orthorhombic Mg2YAu (space group Cmcm), (100) facet, d_slab = 10.9 Å by r2SCAN+SOC → work function 3.6 eV
tetragonal BaNbRhAs2 (space group I-4m2), (100) facet, d_slab = 12.2 Å by r2SCAN → work function 3.9 eV
Sr2Pd (space group Pnma), (001) surface, 14.5 Å film by HSE06 → work function 2.6 eV
trigonal RbMnVBr6 (space group P312), (11-20) facet, d_slab = 13.3 Å by GAM → work function 5.7 eV
hexagonal ScNi2Sb (space group P63/mmc), (10-10) facet, d_slab = 7.2 Å by r2SCAN → work function 3.6 eV
Sr2Cu3Al6, film with its surfaces parallel to the (10-10) planes, thickness t ≈ 13 Å (ordered-cell indices), Ni substitution at the outermost Cu sites by MGGAC → work function 2.9 eV
CoPt3 (space group P4/mmm), (110) surface, 5.8 Å film by LDA → work function 5.7 eV
tetragonal La2ScGe2 (space group P4/mbm), (100) facet, d_slab = 11.2 Å by BEEF-vdW → work function 2.8 eV
orthorhombic MoCoGe4 (space group Pmc21), (110) facet, d_slab = 9.5 Å by HSE06 → work function 4.7 eV
trigonal Pt7Ag2 (space group P-31m), (0001) facet, d_slab = 6.9 Å by r2SCAN → work function 5.7 eV
Heusler TiFe2Si, (110) facet, d_slab = 8.0 Å by HSE03 → work function 4.2 eV
tetragonal Ba2Rh (space group P42/mnm), (110) facet, d_slab = 10.1 Å by HSE06 → work function 2.1 eV
ZrSeTe, iodine substituting for selenium in a sheet, 1 in every 12 substituted by r2SCAN (remark: doubtful) → work function 4.7 eV
tetragonal Fe3Al5 (space group P4/mmm), (110) facet, d_slab = 8.3 Å by r2SCAN (remark: doubtful) → work function 4.6 eV
HgSnBi2, film with its surfaces parallel to the (11-20) planes, ~9 Å thick ({110} of the parent cubic lattice), outermost Hg replaced by Zn by PBEsol → work function 4.4 eV
trigonal Lu2SnCl2 (space group P-3m1), two-dimensional structure, 1L nanosheet by HSE06+D3(BJ) → work function 3.4 eV